Simulation summary

According to TM, GaZnTi2 (#123) has an energy of formation of -0.42 eV per atom.
At the HSE06 level, Ba2TaO4 (I4/mmm) shows an energy of formation of -2.83 eV per atom.
At the r2SCAN level, SnZnCu2S2Se2 (#42) shows an energy of formation of -0.52 eV per atom.
At the N12 level, EuIn2 (Imma) (remark: doubtful: it includes the strain energy of another functional's geometry) shows an energy of formation of -0.43 eV per atom.
At the HSE06+D3(BJ) level, C26H8I2F14N2O4 (#2) shows an energy of formation of -0.69 eV per atom.
According to HSE06, CrMn2GeS6 (#146) (remark: doubtful: it includes the strain energy of another functional's geometry) has an energy of formation of -0.49 eV per atom.
According to PBEsol, Ba3Si2Ge2 (#71) has an energy of formation of -0.56 eV per atom.
At the r2SCAN level, Ge13C (I-4m2) shows an energy of formation of 0.20 eV per atom.
According to HSE06, CuNa5O2Te (#123) has an energy of formation of -1.14 eV per atom.
At the r2SCAN+SOC level, Sc3RuGa2Zn3 (P-62m) shows an energy of formation of -0.48 eV per atom.
At the HSE06 level, In3PdIrTi3 (#174) (remark: doubtful: it includes the strain energy of another functional's geometry) shows an energy of formation of -0.56 eV per atom.
According to SCAN, YCuSe2 (C2/m) (remark: doubtful: it includes the strain energy of another functional's geometry) has an energy of formation of -1.40 eV per atom.
At the WC level, TaSbO5 (#26) (remark: doubtful: it includes the strain energy of another functional's geometry) shows an energy of formation of -2.05 eV per atom.
At the PBEsol level, Cr2InGaO8 (#164) shows an energy of formation of -1.70 eV per atom.
According to RPA@r2SCAN, GaPdLa (#187) has an energy of formation of -0.81 eV per atom.
According to OFR2, V6RuPd (Pm-3) (remark: doubtful: it includes the strain energy of another functional's geometry) has an energy of formation of -0.22 eV per atom.